Simulation summary

According to rev-vdW-DF2, the dissociation of adsorbed CH$_3$OH into adsorbed CH$_2$OH and H on C$_6$H$_6$-precovered Mo(321) (1.2 C$_6$H$_6$ per nm²) (slab area 1.67 × 10⁻¹⁴ cm² per cell) (remark: this method missed its lab check on clean surfaces' barriers; any barrier to entering the layer is left out) has a transition-state energy referenced to the vapour-phase reactant of -0.35 eV.